DFT results

When C_O near the a-HfO2/a-InGa3Zn2O8 interface (z = 6.8 Å into amorphous InGa3Zn2O8, with z = 0 at interface 2) is calculated with HISS (remark: one site in one model; one charge is only metastable; the glass itself may hold the carrier; includes a wider rearrangement of the stack; an unsure charge correction; its depth differs with its charge; the same calculation in HSE06 missed its lab check), the +4/+3 trap level above the valence band edge of amorphous InGa3Zn2O8 is 3.97 eV.